Relaxed structures from a DFT study of the reaction Si-O + HCl → Si-Cl + H-O of one molecule with one Si-O bond in densified amorphous SiO2

They can include metastable forms, forms that only their symmetry keeps from distorting, and reference structures, such as a clean host or a free molecule. Many lattices were held, and may come from another functional. Learned potentials proposed many of the starting structures, and made any amorphous part.

A cell of the film with the gas or its products, at a minimum along the reaction's path (1 Cl, 1 H, 80 O and 40 Si atoms), relaxed in r2SCAN+rVV10:
122
Lattice="11.6234 0.0906 0.259 0.0904 11.5433 0.0613 0.2577 0.0602 11.6599" pbc="T T T"
Si 0.688 8.457 0.198
O 11.25 9.768 0.357
O 5.499 3.875 0.68
O 4.119 6.824 0.789
O 1.097 3.131 1.008
O 9.696 5.76 1.058
O 8.372 1.229 1.172
Si 3.639 0.377 1.302
O 6.877 9.147 1.312
O 4.874 1.42 1.453
O 0.536 7.475 1.461
Si 4.903 2.986 1.899
O 2.341 1.001 2.048
O 4.107 10.487 1.971
Si 1.952 2.565 2.261
O 9.664 3.308 2.265
O 3.37 3.381 2.283
Si 9.313 4.902 2.378
Si 4.168 6.762 2.421
Si 9.131 1.801 2.487
O 7.723 5.045 2.587
O 9.121 9.795 2.557
Si 7.491 9.623 2.733
O 10.299 0.675 2.761
O 2.64 6.372 2.829
Si 1.412 7.433 2.828
O 2.003 8.937 2.874
O 5.27 5.788 3.055
O 4.467 8.224 3.082
Si 3.487 9.514 3.082
O 5.83 3.287 3.195
O 6.923 11.029 3.394
Si 6.441 4.766 3.517
Si 10.042 10.763 3.495
O 1.091 2.667 3.611
O 10.098 5.532 3.631
O 8.094 1.762 3.76
O 7.103 8.479 3.815
O 0.493 7.017 4.052
O 11.336 10.087 4.147
O 3.347 10.405 4.404
Si 7.645 0.364 4.477
Si 10.771 6.41 4.799
O 9.103 11.081 4.78
O 6.941 4.916 5.04
O 0.806 0.412 5.06
Si 0.902 2.023 5.091
O 9.806 7.605 5.314
Si 6.483 8.627 5.296
Si 0.263 10.485 5.344
O 5.506 9.871 5.57
O 4.309 0.788 5.739
O 5.734 7.27 5.748
Si 4.17 10.747 5.732
O 1.224 9.29 5.827
O 7.011 0.447 5.945
O 2.205 2.409 5.953
O 11.203 2.79 5.98
O 11.098 5.433 6.039
O 7.721 8.867 6.302
O 4.571 3.292 6.433
O 3.293 7.826 6.362
O 8.938 3.918 6.457
Si 7.682 4.933 6.481
Si 3.623 1.991 6.566
Si 8.896 7.812 6.636
Si 10.534 4.067 6.699
O 10.819 10.696 6.794
Si 2.34 8.991 6.924
O 8.261 6.37 6.986
Si 4.682 7.277 6.981
O 3.279 10.322 7.032
O 4.329 5.783 7.406
Si 7.147 0.135 7.537
Si 4.994 4.342 7.587
O 6.59 4.507 7.578
O 9.689 8.53 7.846
Si 9.983 10.131 8.038
O 3.479 1.514 8.127
O 6.921 1.628 8.141
O 8.639 11.033 8.082
O 5.281 8.183 8.189
O 6.072 10.713 8.214
Cl 0.358 1.481 8.287
O 10.85 4.167 8.283
O 1.739 8.516 8.339
O 0.925 5.985 8.628
H 1.27 0.652 8.665
O 4.387 3.768 8.964
Si 5.523 9.487 9.136
Si 1.66 7.24 9.333
O 10.816 10.217 9.411
Si 3.925 2.304 9.475
Si 11.393 5.085 9.496
Si 6.778 2.012 9.706
O 4.069 9.876 9.748
O 3.157 6.989 9.928
O 6.996 3.564 10.034
O 5.247 1.628 10.145
O 10.111 5.866 10.121
O 1.498 10.94 10.113
O 6.597 9.143 10.325
O 7.956 1.207 10.405
O 0.517 4.111 10.376
O 5.342 5.659 10.45
O 2.695 2.53 10.491
O 0.683 7.598 10.562
Si 11.511 10.836 10.723
Si 2.917 10.388 10.751
O 10.539 0.584 11.125
Si 6.463 4.669 11.072
Si 3.922 6.123 11.075
Si 1.838 3.716 11.213
O 8.78 7.877 11.306
O 3.482 0.102 11.446
Si 8.938 0.509 11.447
O 2.861 4.953 11.433
O 7.755 5.531 11.424
Si 9.17 6.296 11.371
O 8.654 10.489 11.397
Si 7.77 9.145 11.464
O 2.446 9.173 11.732

A cell of the film with the gas or its products, at a minimum along the reaction's path (1 Cl, 1 H, 80 O and 40 Si atoms), relaxed in r2SCAN+rVV10:
122
Lattice="11.6234 0.0906 0.259 0.0904 11.5433 0.0613 0.2577 0.0602 11.6599" pbc="T T T"
O 5.434 3.985 0.691
O 4.198 6.856 0.7
O 9.699 5.526 1.036
O 1.052 3.258 1.065
Si 3.6 0.465 1.27
O 8.087 1.261 1.278
O 0.362 7.965 1.346
O 6.865 9.038 1.287
O 4.828 1.517 1.434
Si 4.855 3.073 1.901
O 4.098 10.578 1.933
O 2.301 1.084 2.018
Si 1.913 2.639 2.285
O 3.326 3.461 2.316
Si 4.094 6.836 2.327
O 9.496 3.257 2.397
Si 9.204 4.857 2.416
O 7.619 5.148 2.545
Si 8.937 1.765 2.564
O 2.502 6.556 2.55
O 9.051 9.705 2.609
O 10.11 0.63 2.749
Si 1.285 7.642 2.655
Si 7.419 9.532 2.736
O 1.965 9.09 2.89
O 4.418 8.284 3.004
Si 3.476 9.598 3.039
O 5.128 5.84 3.077
O 5.79 3.36 3.193
O 6.858 10.935 3.426
Si 6.356 4.857 3.51
Si 9.933 10.721 3.52
O 1.052 2.695 3.641
O 9.962 5.527 3.658
O 0.391 7.03 3.826
O 7.03 8.394 3.82
O 7.946 1.708 3.861
O 11.259 10.073 4.118
O 3.427 10.482 4.37
Si 7.548 0.283 4.529
Si 10.771 6.382 4.752
O 9.028 11.031 4.832
O 0.795 0.378 4.988
O 6.931 4.952 5.019
Si 0.862 1.986 5.088
Si 6.489 8.592 5.324
Si 0.278 10.442 5.279
O 9.871 7.569 5.385
O 1.293 9.245 5.622
O 5.497 9.819 5.638
Si 4.185 10.74 5.744
O 4.306 0.779 5.816
O 5.798 7.226 5.817
O 11.185 5.351 5.935
O 6.913 0.411 5.988
O 2.14 2.354 5.99
O 11.167 2.686 6.044
O 3.395 7.841 6.309
O 7.76 8.861 6.277
O 4.504 3.301 6.425
O 8.951 3.955 6.437
Si 7.67 4.942 6.468
Si 3.575 1.989 6.588
Si 10.556 4.042 6.677
Si 8.913 7.796 6.662
Si 2.327 8.93 6.793
O 10.936 10.625 6.818
O 8.249 6.367 7.017
Si 4.726 7.273 7.025
O 3.225 10.294 6.995
O 4.317 5.79 7.429
Si 7.146 0.138 7.57
Si 4.967 4.339 7.576
O 6.571 4.474 7.551
O 9.674 8.543 7.875
Si 9.984 10.143 8.016
O 8.697 11.114 7.977
O 3.378 1.538 8.148
O 1.588 8.372 8.082
O 6.886 1.616 8.2
O 10.908 4.153 8.252
O 5.337 8.152 8.251
O 6.177 10.634 8.293
H 2.694 10.933 8.724
O 0.902 5.982 8.759
O 4.334 3.777 8.942
Cl 0.554 1.063 8.995
Si 5.887 9.334 9.23
Si 1.594 7.33 9.307
Si 3.808 2.352 9.486
Si 11.365 5.053 9.513
O 10.663 10.299 9.463
O 2.405 10.438 9.507
Si 6.633 1.966 9.762
O 3.111 7.11 9.893
O 5.097 1.65 10.143
O 6.975 3.496 10.126
O 10.065 5.82 10.101
O 7.167 8.897 10.139
O 0.434 4.076 10.416
O 5.287 5.649 10.363
O 4.801 9.687 10.357
O 0.652 7.933 10.463
Si 11.292 11.358 10.501
O 7.528 0.922 10.559
O 2.653 2.628 10.559
Si 3.37 10.269 10.776
Si 3.892 6.195 11.005
O 10.166 0.868 11.116
Si 6.419 4.704 11.052
Si 1.78 3.807 11.255
O 3.444 0.166 11.419
O 2.774 5.08 11.393
O 7.699 5.62 11.35
Si 9.2 6.217 11.408
Si 7.987 9.037 11.541
Si 8.67 0.506 11.582
O 9.052 7.822 11.568
O 8.763 10.443 11.624
Si 0.988 8.917 11.697
O 11.899 10.46 11.725
O 2.588 9.23 11.75

A cell of the film after the reaction (1 Cl, 1 H, 80 O and 40 Si atoms), relaxed in r2SCAN+rVV10:
122
Lattice="11.6234 0.0906 0.259 0.0904 11.5433 0.0613 0.2577 0.0602 11.6599" pbc="T T T"
O 5.435 3.975 0.696
O 4.205 6.855 0.71
O 1.049 3.254 1.076
O 9.698 5.556 1.05
Si 3.6 0.459 1.272
O 8.101 1.253 1.277
O 0.365 7.965 1.347
O 6.86 9.061 1.275
O 4.827 1.509 1.442
Si 4.854 3.066 1.907
O 4.094 10.571 1.936
O 2.299 1.076 2.018
Si 1.912 2.63 2.293
O 3.325 3.451 2.325
Si 4.098 6.833 2.337
O 9.51 3.263 2.377
Si 9.206 4.861 2.419
Si 8.954 1.77 2.556
O 7.619 5.136 2.551
O 2.504 6.553 2.554
O 9.054 9.726 2.587
O 10.13 0.639 2.748
Si 1.286 7.638 2.657
Si 7.423 9.552 2.722
O 1.965 9.085 2.897
O 4.42 8.281 3.016
Si 3.476 9.594 3.046
O 5.131 5.835 3.085
O 5.787 3.352 3.2
O 6.86 10.953 3.417
Si 6.357 4.848 3.518
Si 9.94 10.728 3.511
O 1.054 2.684 3.651
O 9.957 5.52 3.671
O 0.39 7.021 3.825
O 7.042 8.409 3.804
O 7.963 1.719 3.854
O 11.258 10.065 4.114
O 3.426 10.483 4.375
Si 7.556 0.296 4.52
Si 10.777 6.372 4.761
O 9.03 11.035 4.82
O 0.789 0.367 4.993
O 6.933 4.941 5.026
Si 0.86 1.974 5.097
Si 6.499 8.596 5.309
Si 0.271 10.432 5.278
O 9.885 7.557 5.408
O 1.288 9.239 5.629
O 5.507 9.822 5.627
Si 4.191 10.736 5.748
O 4.312 0.773 5.828
O 5.805 7.227 5.791
O 11.197 5.335 5.937
O 6.924 0.424 5.98
O 2.138 2.337 6.001
O 11.165 2.674 6.057
O 3.399 7.838 6.28
O 7.768 8.858 6.266
O 4.499 3.295 6.428
O 8.954 3.955 6.451
Si 7.669 4.937 6.476
Si 3.576 1.981 6.597
Si 10.56 4.034 6.687
Si 8.911 7.792 6.671
Si 2.335 8.921 6.787
O 10.919 10.609 6.809
O 8.239 6.367 7.023
Si 4.73 7.271 6.998
O 3.234 10.282 7
O 4.32 5.791 7.411
Si 7.146 0.147 7.562
Si 4.961 4.338 7.575
O 6.566 4.468 7.555
O 9.656 8.544 7.892
Si 9.976 10.143 8.018
O 8.694 11.122 7.982
O 1.616 8.362 8.087
O 3.383 1.533 8.158
O 6.878 1.621 8.197
O 5.338 8.15 8.225
O 10.911 4.149 8.262
O 6.173 10.637 8.271
H 2.657 10.935 8.722
O 0.9 5.981 8.765
O 4.318 3.786 8.941
Cl 0.541 1.082 8.979
Si 5.875 9.338 9.205
Si 1.6 7.325 9.313
Si 3.806 2.357 9.492
Si 11.364 5.052 9.523
O 10.674 10.303 9.455
O 2.362 10.462 9.516
Si 6.635 1.976 9.76
O 3.112 7.1 9.906
O 6.978 3.505 10.122
O 10.062 5.816 10.109
O 7.143 8.905 10.132
O 5.1 1.665 10.152
O 4.768 9.693 10.309
O 0.435 4.082 10.43
O 5.287 5.646 10.373
O 0.652 7.934 10.463
Si 11.302 11.362 10.493
O 7.539 0.94 10.553
O 2.65 2.627 10.566
Si 3.353 10.277 10.764
Si 3.894 6.19 11.018
O 10.177 0.871 11.114
Si 6.42 4.702 11.061
Si 1.78 3.806 11.268
O 3.452 0.165 11.417
O 2.778 5.076 11.412
O 7.699 5.615 11.368
Si 9.195 6.224 11.413
Si 7.975 9.047 11.526
Si 8.679 0.51 11.573
O 9.036 7.829 11.551
O 8.762 10.448 11.596
Si 0.986 8.919 11.697
O 2.585 9.235 11.747
O 11.896 10.462 11.724

A cell of the film with the gas or its products, at a minimum along the reaction's path (1 Cl, 1 H, 80 O and 40 Si atoms), relaxed in r2SCAN+rVV10:
122
Lattice="11.6422 0.1301 0.0149 0.13 11.452 -0.1312 0.0149 -0.1336 11.8548" pbc="T T T"
O 8.429 1.753 0.041
Si 2.764 4.253 0.015
O 10.118 4.604 -0.009
Si 9.224 5.953 0.172
O 0.285 7.122 0.216
Si 2.802 1.428 0.322
Si 11.334 3.578 0.299
O 7.655 5.633 0.383
O 10.35 11.355 0.527
O 4.074 0.477 0.609
O 3.153 5.663 0.722
O 3.206 2.921 0.849
Si 5.695 11.402 0.771
Si 6.726 4.457 1.026
Si 3.622 7.197 0.985
O 1.527 0.872 1.135
O 5.234 7.337 1.122
Si 6.346 8.499 1.336
O 9.718 6.729 1.514
Si 7.864 1.838 1.554
O 5.649 9.971 1.566
O 6.465 1.034 1.697
Si 11.306 7.008 1.72
O 7.696 3.41 1.8
O 11.272 3.246 1.888
Si 10.126 11.443 2.117
O 5.725 4.816 2.263
O 0.354 5.563 2.33
O 2.983 7.771 2.363
O 2.316 10.296 2.445
O 9.018 1.266 2.531
Si 1.349 0.206 2.58
O 7.235 8.057 2.61
O 11.519 8.156 2.819
O 9.401 10.173 2.792
O 11.578 11.493 2.794
Si 11.43 4.368 3.063
Si 2.796 9.049 3.344
O 1.846 1.251 3.713
Si 5.907 4.327 3.815
O 10.017 4.602 3.794
O 0.981 3.766 4.028
O 5.806 2.72 4.083
O 4.156 9.515 4.087
Si 7.645 7.895 4.173
O 7.373 4.731 4.332
O 8.846 6.828 4.405
Si 0.17 8.189 4.401
Si 9.4 10.128 4.428
O 1.693 8.734 4.488
O 11.018 2.058 4.622
Si 0.963 2.271 4.616
O 4.715 5.023 4.642
Si 8.852 5.229 4.712
O 8.079 9.314 4.81
O 5.418 0.233 4.91
O 10.731 9.382 4.964
O 9.164 0.181 5.134
O 6.411 7.448 5.09
O 0.101 6.829 5.297
Si 4.554 10.508 5.302
Si 5.468 1.794 5.362
Si 10.233 1.221 5.747
O 2.317 5.468 5.656
Si 3.883 5.677 5.844
O 4.053 7.294 5.921
O 3.244 11.249 5.932
O 4.041 2.233 5.982
O 1.542 2.148 6.101
O 9.101 4.793 6.257
Si 5.482 7.953 6.303
Si 1.064 6.137 6.417
O 5.319 9.562 6.398
O 11.394 0.378 6.481
Si 2.85 1.328 6.583
O 6.462 1.974 6.611
O 9.51 2.232 6.757
O 0.363 4.907 7.179
O 4.425 5.132 7.289
Si 9.154 3.668 7.422
O 1.532 7.204 7.543
Cl 9.309 7.441 7.632
O 0.612 9.608 7.645
O 5.954 7.254 7.708
O 9.79 10.691 7.817
Si 11.397 11.079 7.762
O 2.738 1.263 8.178
Si 6.784 2.156 8.183
O 7.771 3.436 8.22
Si 5.071 6.085 8.444
H 8.775 8.196 8.53
Si 1.244 8.444 8.535
O 7.452 0.745 8.62
O 10.183 4.012 8.611
Si 0.086 4.332 8.664
Si 8.644 11.068 8.904
O 0.323 0.468 8.999
O 0.997 3.052 9.039
Si 1.542 1.535 9.239
O 5.573 2.53 9.219
O 2.615 8.998 9.221
O 3.934 6.803 9.338
O 7.801 9.736 9.4
O 5.862 5.133 9.478
O 0.166 8.079 9.699
O 0.283 5.503 9.766
O 5.212 9.006 10.015
O 9.522 0.179 10.135
Si 3.775 8.24 10.056
Si 5.249 3.803 10.192
O 3.645 4.003 10.47
Si 11.336 6.927 10.565
Si 6.657 9.523 10.553
O 2.297 1.332 10.653
O 9.71 6.756 10.765
O 6.436 10.994 11.197
O 11.014 2.072 11.345
Si 9.848 0.949 11.466
O 5.952 3.636 11.649
O 3.243 8.005 11.571
O 1.159 3.93 11.733
O 7.169 8.532 11.762

A cell of the film after the reaction (1 Cl, 1 H, 80 O and 40 Si atoms), relaxed in r2SCAN+rVV10:
122
Lattice="11.6422 0.1301 0.0149 0.13 11.452 -0.1312 0.0149 -0.1336 11.8548" pbc="T T T"
Si 2.719 4.339 -0.023
O 8.464 1.701 0.091
O 10.023 4.578 0.099
Si 8.947 5.795 0.098
O 0.46 7.235 0.163
Si 2.784 1.532 0.287
Si 11.306 3.618 0.294
O 4.077 0.604 0.564
O 3.091 5.793 0.592
O 10.479 11.395 0.567
Si 5.639 11.378 0.713
O 3.154 3.026 0.844
Si 3.631 7.313 0.81
O 7.558 5.563 0.899
O 9.683 6.969 0.959
O 5.249 7.316 0.991
O 1.517 0.921 1.073
Si 6.595 4.319 1.205
Si 6.325 8.509 1.253
O 5.503 9.923 1.449
Si 11.205 7.072 1.504
Si 7.867 1.714 1.598
O 6.502 0.855 1.715
O 7.557 3.24 1.921
O 11.308 3.208 1.871
Si 10.207 11.429 2.146
O 0.099 5.581 2.167
O 2.994 7.912 2.173
O 5.512 4.605 2.371
O 2.465 10.466 2.442
Si 1.396 0.306 2.55
O 9.059 1.217 2.567
O 7.187 8.131 2.559
O 11.376 8.154 2.679
O 9.467 10.147 2.781
O 11.662 11.476 2.83
Si 11.317 4.391 2.995
Si 2.813 9.114 3.236
O 1.867 1.427 3.619
O 9.871 4.55 3.676
Si 5.851 4.176 3.905
O 0.862 3.899 4.02
Si 7.608 7.918 4.102
O 4.125 9.439 4.121
O 5.91 2.573 4.172
Si 0.139 8.149 4.234
O 8.8 6.826 4.282
O 1.634 8.752 4.276
O 7.285 4.739 4.357
Si 9.427 10.088 4.413
O 11.037 2.065 4.587
Si 0.954 2.381 4.562
Si 8.784 5.237 4.643
O 4.649 4.793 4.76
O 8.082 9.304 4.783
O 10.731 9.289 4.948
O 5.406 0.11 4.975
O 6.38 7.454 5.012
O 9.228 0.137 5.117
O 0.161 6.744 5.066
Si 4.493 10.427 5.349
Si 5.491 1.663 5.429
Si 10.269 1.211 5.713
O 2.3 5.321 5.795
Si 3.874 5.511 5.947
O 4.08 7.121 5.938
O 3.186 11.227 5.94
O 1.557 2.222 6.036
O 4.058 2.175 5.965
O 9.126 4.868 6.19
Si 1.093 6.258 6.312
Si 5.475 7.859 6.274
O 5.222 9.451 6.441
O 11.453 0.396 6.468
Si 2.817 1.336 6.547
O 9.461 2.247 6.638
O 6.436 1.794 6.713
O 1.663 7.58 7.054
Si 9.14 3.689 7.306
O 0.292 5.324 7.337
O 4.472 5.001 7.383
O 6.048 7.131 7.632
O 9.808 10.847 7.781
Si 11.414 11.215 7.812
O 0.608 9.738 7.961
O 2.696 1.352 8.143
O 7.721 3.539 8.068
Si 6.809 2.208 8.221
Si 1.648 8.588 8.307
Si 5.13 6.047 8.442
O 10.203 3.952 8.475
Si 11.648 4.613 8.695
O 7.593 0.927 8.794
O 3.066 9.211 8.818
Si 8.714 11.151 8.936
O 0.266 0.731 8.96
O 1.054 3.282 8.993
Si 1.53 1.733 9.202
O 5.599 2.6 9.246
O 3.959 6.823 9.231
O 7.838 9.845 9.347
O 5.914 5.19 9.58
O 1.28 7.719 9.61
O 11.569 5.673 9.918
Si 3.927 8.311 9.876
O 5.425 8.895 9.881
H 7.659 5.793 10.13
Cl 10.148 8.352 10.092
O 9.634 0.115 10.195
Si 5.254 3.834 10.245
O 8.577 5.933 10.414
Si 0.1 7.054 10.437
O 3.65 4.059 10.461
Si 6.748 9.558 10.505
O 2.284 1.491 10.615
O 6.36 11.003 11.128
O 11.015 2.126 11.31
O 3.351 8.164 11.392
Si 9.909 0.953 11.497
O 5.942 3.625 11.697
O 1.112 4.01 11.699
O 7.241 8.606 11.753

A cell of the film with the gas or its products, at a minimum along the reaction's path (1 Cl, 1 H, 80 O and 40 Si atoms), relaxed in r2SCAN+rVV10:
122
Lattice="11.391 0.0781 -0.3964 0.078 11.807 0.0343 -0.3978 0.0346 11.3801" pbc="T T T"
Si 7.038 1.08 -0.157
Si 10.937 4.034 -0.053
Si 4.157 0.88 0.125
Si 2.372 5.028 0.111
O 3.012 8.937 0.122
Si 6.609 4.065 0.246
O 7.352 2.619 0.261
O 7.709 5.267 0.277
Si 10.649 10.715 0.377
Si 4.44 9.603 0.524
O 4.048 11.168 0.633
O 0.866 10.448 0.657
O -0.013 2.486 0.881
O 2.963 3.84 1.016
O 2.439 6.379 1.003
O 10.17 0.276 1.105
O 9.974 9.479 1.144
O 7.166 11.824 1.113
O 10.443 4.787 1.305
O 4.358 1.765 1.461
O 5.583 4.105 1.502
Si 10.777 1.656 1.676
Si 4.214 3.318 1.877
O 5.035 8.978 1.893
O 8.719 7.46 2.181
O 9.651 2.548 2.432
O 6.257 6.645 2.47
Si 9.252 8.959 2.479
Si 9.765 4.159 2.647
Si 2.337 6.796 2.567
O 1.23 7.981 2.694
Si 7.13 11.344 2.659
O 8.309 4.837 2.804
O 8.017 9.973 2.846
Si 7.795 6.362 2.938
Si 5.244 7.815 2.994
O 0.59 1.254 3.076
O 3.764 7.227 3.19
O 5.604 11.161 3.203
O 2.985 0.231 3.314
O 3.882 3.526 3.435
O 7.707 0.753 3.474
O 2.012 5.482 3.462
O 10.421 8.844 3.618
O 0.92 10.509 3.718
Si 1.467 0.191 3.887
Si 0.646 8.918 3.901
O 10.663 4.435 3.963
Si 4.282 11.311 4.121
Si 2.896 4.437 4.348
O 5.889 8.29 4.426
O 7.91 6.651 4.522
O 3.62 9.899 4.623
O 1.764 3.511 5.024
Si 7.984 0.722 5.056
O 1.495 8.403 5.199
O 9.468 0.161 5.315
O 4.553 0.346 5.431
O 1.517 0.648 5.431
Si 6.856 7.439 5.446
Si 0.259 3.834 5.527
O 3.816 5.144 5.465
O 7.716 2.146 5.781
O 11.109 2.516 5.76
Si 2.788 9.161 5.809
O 7.09 11.403 5.752
O 6.007 6.362 6.279
O 9.985 6.99 6.371
O 5.788 3.735 6.545
O 7.727 8.374 6.451
O 10.076 9.64 6.491
Si 4.994 5.149 6.57
O 3.871 8.208 6.584
Si 5.73 11.716 6.575
Si 0.701 1.257 6.685
O 0.394 4.998 6.651
Si 9.984 11.228 6.726
O 2.179 10.185 6.921
Si 6.768 2.559 7.044
Si 9.273 8.319 6.956
Si 10.674 5.768 7.183
O 5.314 10.336 7.275
O 0.034 11.798 7.4
O 5.944 1.208 7.481
O 9.606 4.604 7.557
O 1.611 1.943 7.843
Si 4.667 8.942 7.801
O 8.917 11.543 7.913
O 4.368 5.359 8.045
O 7.651 3.068 8.308
O 3.252 0.133 8.464
Si 2.532 10.519 8.467
O 5.76 8.107 8.619
O 9.412 8.261 8.586
O 3.746 2.93 8.777
Si 8.615 4.273 8.784
Si 2.798 1.636 8.892
O 3.546 9.342 8.893
O -0.151 6.326 8.963
O 7.751 5.624 9.111
Cl 10.768 1.556 9.304
Si 4.056 4.431 9.319
O 7.304 10.05 9.395
Si 8.417 11.205 9.413
Si 10.466 7.452 9.549
O 1.363 10.412 9.578
Si 6.395 8.845 9.929
O 7.698 0.696 10.089
O 2.838 5.136 10.127
O 9.393 3.964 10.181
O 5.343 4.297 10.279
O 9.681 10.696 10.259
H 0.431 1.417 10.436
O 2.542 1.448 10.525
O 5.126 1.045 10.632
Si 7.955 6.335 10.571
O 0.204 8.275 10.639
O 9.549 6.71 10.677
O 7.175 7.723 10.752
Si 1.193 9.518 10.937
O 5.257 9.467 10.872
O 0.449 4.715 11.118

A cell of the film with the gas or its products, at a minimum along the reaction's path (1 Cl, 1 H, 80 O and 40 Si atoms), relaxed in r2SCAN+rVV10:
122
Lattice="11.391 0.0781 -0.3964 0.078 11.807 0.0343 -0.3978 0.0346 11.3801" pbc="T T T"
Si 7.038 1.06 -0.157
Si 10.971 4.045 -0.041
Si 4.159 0.88 0.138
Si 2.404 5.048 0.136
O 3.014 8.939 0.116
Si 6.625 4.04 0.246
O 7.369 2.596 0.258
O 7.736 5.232 0.271
Si 10.646 10.724 0.377
Si 4.439 9.601 0.538
O 4.054 11.165 0.648
O 0.86 10.421 0.676
O 0.022 2.514 0.916
O 2.993 3.849 1.026
O 2.487 6.394 1.035
O 10.181 0.289 1.101
O 9.931 9.498 1.126
O 7.162 11.806 1.115
O 10.419 4.803 1.292
O 4.376 1.76 1.478
O 5.613 4.09 1.512
Si 10.785 1.669 1.68
Si 4.237 3.314 1.889
O 5.017 8.974 1.912
O 8.705 7.467 2.18
O 9.643 2.555 2.424
O 6.247 6.648 2.491
Si 9.236 8.967 2.473
Si 9.758 4.165 2.638
Si 2.35 6.798 2.599
O 1.233 7.977 2.711
Si 7.116 11.344 2.665
O 8.306 4.845 2.813
Si 7.789 6.369 2.948
O 8.003 9.974 2.862
Si 5.24 7.822 3.02
O 0.569 1.258 3.111
O 3.763 7.239 3.248
O 5.591 11.165 3.215
O 2.973 0.248 3.338
O 3.905 3.531 3.447
O 7.694 0.761 3.469
O 2.021 5.477 3.48
O 10.415 8.851 3.601
O 0.918 10.511 3.721
Si 1.454 0.194 3.907
O 10.673 4.437 3.944
Si 0.641 8.922 3.907
Si 4.271 11.321 4.136
Si 2.907 4.427 4.36
O 5.897 8.307 4.442
O 7.912 6.662 4.531
O 3.606 9.911 4.642
Si 7.974 0.726 5.05
O 1.77 3.491 5.019
O 1.48 8.413 5.215
O 9.457 0.152 5.302
O 4.543 0.353 5.447
O 1.494 0.631 5.46
Si 0.263 3.829 5.509
O 3.813 5.131 5.49
Si 6.859 7.448 5.457
O 11.097 2.519 5.747
O 7.078 11.41 5.745
O 7.718 2.148 5.781
Si 2.773 9.17 5.826
O 6.002 6.371 6.282
O 9.994 6.984 6.362
O 7.736 8.374 6.465
O 10.094 9.628 6.465
O 5.804 3.744 6.559
O 0.405 4.995 6.632
Si 5 5.151 6.585
O 3.859 8.224 6.606
Si 5.727 11.724 6.584
Si 0.675 1.264 6.699
Si 9.96 11.211 6.709
Si 9.287 8.313 6.95
O 2.159 10.188 6.942
Si 6.777 2.56 7.051
Si 10.683 5.757 7.167
O 5.317 10.347 7.296
O -0.006 11.811 7.429
O 5.947 1.215 7.488
O 9.615 4.59 7.53
Si 4.66 8.956 7.819
O 1.559 1.939 7.881
O 8.882 11.48 7.894
O 4.386 5.367 8.063
O 7.667 3.055 8.314
O 3.228 0.158 8.467
Si 2.527 10.538 8.48
O 5.747 8.108 8.631
O 9.436 8.26 8.578
O 3.702 2.951 8.777
Si 8.648 4.25 8.773
Si 2.761 1.654 8.927
O 3.543 9.368 8.914
O -0.147 6.306 8.954
O 7.784 5.596 9.114
Si 4.058 4.436 9.332
Cl 10.716 1.573 9.365
O 7.325 10.013 9.438
Si 8.417 11.186 9.412
H -0.046 0.414 9.463
Si 10.479 7.438 9.54
O 1.347 10.439 9.591
Si 6.392 8.821 9.95
O 7.687 0.67 10.083
O 9.473 3.917 10.143
O 2.862 5.168 10.149
O 9.715 10.717 10.241
O 5.349 4.269 10.285
O 5.127 1.035 10.638
O 2.554 1.453 10.552
Si 7.968 6.312 10.571
O 0.221 8.263 10.623
O 9.558 6.704 10.67
O 7.16 7.68 10.756
O 5.261 9.448 10.895
Si 1.191 9.513 10.946
O 0.473 4.759 11.154
